Simulation summary

PBEsol run on monoclinic ReGe2(100) slab in C2/m, 8.0-Å-thick slab finished: surface energy = 1.83 J/m²
PBEsol run on orthorhombic BaS2(001) slab in Cmcm, 9.0-Å-thick slab finished: ionization potential = 3.63 eV
r2SCAN run on rhombohedral Al3Co3Ti2 in R3m finished: density of states within about 0.2 eV of the Fermi level = 0.854 states/eV per atom, spin polarisation near the Fermi level = -42.29 %, largest spin moment on one atom = 2.148 μB
PBE run on monoclinic HfCdO3(001) slab in C2/m, 14.1-Å-thick slab finished: ionization potential = 6.15 eV
r2SCAN+D3(BJ)+SOC run on rhombohedral Tl4C2TeS in R3m (remark: doubtful: it includes the strain energy of another functional's geometry) finished: formation energy = 0.78 eV per atom
HSE06@PBE run on zinc-blende AlP(110) slab in F-43m, 7.8-Å-thick slab finished: computed band gap = 2.18 eV [measured: bulk AlP (F-43m): band gap = 2.45 eV (300 K)]
PET-OMat-S (machine-learned potential) run on ScTaRu2Si2 in Pmn21 finished: volume = 15.4 Å³ per atom
rVV10 run on Pb2Sn2S3Se3 in C2/m, sheet, 1 layer finished: work function = 5.66 eV